First-principles data

Within HISS, Zr2N2Te(11-20) surface in No. 194 (7.3 Å thick layer) is found to have a calculated band gap of 1.7 eV. Within DFT (r2SCAN), GaAlIr2O8 in No. 44 is found to have a calculated band gap of 0.0 eV. Ag2CaSe2(11-20) surface in No. 164 (4.3 Å thick layer) was studied in DFT (LDA), where its calculated band gap equals 1.1 eV. Within HISS, a (001) surface slab of Cu8AgPt3 (t_film ≈ 13 Å, surface ∥ parent {111}_cubic, outermost Cu → Ni) is found to have a calculated band gap of 0.0 eV.